DFT results

iPr-dad adsorbed on Ni/Si-terminated NiSi(010) (axes b < a < c), iPr-dad: 1,4-diisopropyl-1,4-diazabutadiene by RPBE//rev-vdW-DF2 (remark: the same calculation in rev-vdW-DF2 missed its lab check; may include a sideways shift of the top layer, which this method favours) -> E_ad (negative = bound) -1.27 eV, ΔE_form with CH4, NH3 and H2 gases as the energy reference 8.33 eV
amorphous Ga-Zn oxide (Ga:Zn = 1:2), Zn atom (bonded to 3 O; to 4 O without the defect; 2.29 Å from the defect) at an O vacancy holding one H (charge -1; as H on metal; the missing O was bonded to 4 Zn; nearest metals Zn at 1.7 Å, Zn at 2.0 Å, Zn at 2.3 Å, Zn at 2.7 Å and Zn at 3.3 Å) by HSE06 on r²SCAN geometries (remark: such values missed their lab check; a learned potential made the glass; it may ionize in a larger cell; metals trap two of the electrons, and in HSE06 such forms are almost never as stable as charge +1; includes a lasting rearrangement of the glass) -> zinc-67 quadrupolar coupling C_Q 46.8 MHz
amorphous In-Ga-Zn oxide (In:Ga:Zn = 1:4:1), In atom (bonded to 5 O; to 6 O without the defect; 2.35 Å from the defect) at an O vacancy (charge +2; the missing O was bonded to 1 In, 2 Ga and 1 Zn; nearest metals Ga at 1.9 Å, Zn at 2.2 Å, In at 2.3 Å, Ga at 2.4 Å and Ga at 3.5 Å) by DFT-r2SCAN (remark: not checked against measurements; a learned potential made the glass; includes a lasting rearrangement of the glass; without the cell's charged background, about 0.2 eV higher per unit of positive charge; with the core hole its sign may differ) -> initial-state indium 1s core-electron binding energy minus its mean value in the film without defects 0.58 eV, initial-state indium 1s core-electron binding energy minus that of the same atom without the defect 0.15 eV
β-ZrF4(-111) surface, reaction ZrI* + F* + HI(g) → ZrI2* + HF(g) at a top Zr atom (originally bonded to 6 F), cell area 1.80 nm² by ωB97M-V//r²SCAN+rVV10 (remark: not checked against measurements) -> ligand uptake energy (negative = exothermic) 0.86 eV
AlTi2C (P63/mmc), Zn_Al by optB86b-vdW on r²SCAN geometries (remark: not checked against measurements) -> dissolution energy of Zn with elemental bulk Zn and Al as reference states 0.70 eV
an N vacancy near the interface of Si3N4 on the polar faces of Al0.25Ga0.75N, 3.9 Å into the Al0.25Ga0.75N from interface 1, the metal face, (0001), of Al0.25Ga0.75N against Si3N4, at a site bonded to 4 Ga by DFT-HSE06 (remark: one site in one model; shallow levels aren't counted) -> energetically favoured charge state with E_F at the top of the Al0.25Ga0.75N valence band 3 e, equilibrium charge state with E_F at the conduction band edge of Al0.25Ga0.75N -1 e
a single F adatom on bare WC(0001), ending in W by transition-state theory on rev-vdW-DF2 with r²SCAN+rVV10's prefactor (remark: the same calculation in r2SCAN+rVV10 missed its lab check on barriers) -> per-path rate constant for hopping in the lowest-barrier direction at 25 °C 280000 s⁻¹, per-path rate constant for hopping in the lowest-barrier direction at 100 °C 8.9e+06 s⁻¹, per-path rate constant for hopping in the lowest-barrier direction at 250 °C 4.5e+08 s⁻¹, per-path rate constant for hopping in the lowest-barrier direction at 400 °C 4e+09 s⁻¹
zinc-blende ZnS (F-43m), interstitial H, net spin 1 μB at charge 0 and 0 μB at charge -1 by DFT-HSE06 (remark: one charge is never the lowest (negative U); such values missed their lab check) -> reorganisation energy λ for q = 0, starting at the q = -1 equilibrium geometry 0.90 eV, Huang–Rhys factor S for relaxation in charge state 0 from the geometry of charge state -1 54, ħΩ (charge 0, 0/-1 configuration coordinate) 16 meV, reorganisation energy λ for q = -1, starting at the q = 0 equilibrium geometry 0.96 eV, Huang–Rhys factor S for relaxation in charge state -1 from the geometry of charge state 0 48, ħΩ (charge -1, 0/-1 configuration coordinate) 19 meV